With r2SCAN+U, we obtain for the (10-1) surface of KMnF4·H2O in C2/c (ending in H over HO, from the bulk band edges) a VBM depth below vacuum of 6.48 eV.
Calculations on the (011) surface of GeBr2F10 in P21/c (ending in F (out of 3 F) over F, Br, F, F, 2 F (out of 3 F) and BrF, from the bulk band edges) with DFT-HSE06 yield a VBM depth below vacuum of 9.58 eV.
With DFT-HSE06, we obtain for the (110) facet of Cu$_{2}$InAlTe$_{4}$ in I$\bar{4}$, No. 82 (top layer CuInTe$_{2}$, then Te, from the bulk band edges) a VBM depth below vacuum of 5.26 eV.
With DFT-r2SCAN, we obtain for the (001) facet of Zn$_{2}$GeAs$_{4}$ in Pnma, No. 62 (top layer 2 As, then 2 Zn, from the bulk band edges) a VBM depth below vacuum of 4.91 eV.
Calculations on the (10$\bar{1}$) facet of monoclinic strontium orthosilicate (top layer 2 O, then O, from the bulk band edges) with DFT-HSE06 yield a VBM depth below vacuum of 6.42 eV.
Calculations on the (10$\bar{1}$) facet of cryolite-type sodium hexafluorogallate (top layer F, then F, from the bulk band edges) with DFT-r2SCAN yield a VBM depth below vacuum of 8.87 eV.
With DFT-HSE06, we obtain for the (100) surface of Ca3AlP3 in Pnma (ending in P over Ca, from the bulk band edges) a VBM depth below vacuum of 3.78 eV.
Calculations on the (01$\bar{1}$2) facet of huntite-type neodymium ferroborate (top layer a half-occupied layer of O, then FeB, a half-occupied layer of O and O, from the bulk band edges) with r2SCAN+U (remark: 4f levels left out) yield a VBM depth below vacuum of 6.70 eV.